DFT results

| crystal | symmetry | case | functional | remark | result |
|---|---|---|---|---|---|
| Cu3Au | P63/mmc | point defect Cu_{Au}[0], Au-rich environment, 24 atoms per supercell | r2SCAN-L | doubtful: it includes the strain energy of another functional's geometry | defect formation energy 0.16 eV |
| Mo13W2 | P-1 | (100)-oriented surface, 10.2 Å thick film | PBEsol | - | specific surface energy 3.47 J m⁻² |